First-principles data

formula, symmetry, case, theory, d_min(B–N) at the defect [Å]
wurtzite AlN, P63mc, "B on Al's site next to Mg on Al's site, charge -1, C1 symmetry", RPBE at r2SCAN's lattice, 1.589